First-principles data

Crystal  Symmetry  Functional  Result
Hg2Cd2MgTe5  #44  r2SCAN  calculated lowest direct band-gap energy E_dir 0.686 eV
NiSrO2  #63  PBEsol  magnetic moment 0.41 μB per atom